CCC(C)O(ads) → CCO(ads) + C2(ads) on Ru(10-11) by rev-vdW-DF2 → TS bond distance of the cleaving C–C bond 2.17 Å, abs(ν_imag) at the TS, rigid slab 362 cm⁻¹, Q_ads^TS (Bader, net) -1.27 e, zero-point energy correction to the forward activation energy -0.03 eV